{"formula": "Y3O3S", "sg": "R-3", "xc": "r2SCAN", "gap slope with pressure [meV/GPa]": 25.5, "calculated gap slope with log volume [eV]": -2.86, "calculated least direct gap slope with log volume [eV]": -2.51, "hydrostatic bulk modulus [GPa]": 112}
{"formula": "AuScSrTe3", "sg": "Pnma", "xc": "r2SCAN+rVV10", "electrons per atom (filled shells, Te 5p)": 4.8, "band centre from the valence band top (filled shells, Te 5p) [eV]": -2.97}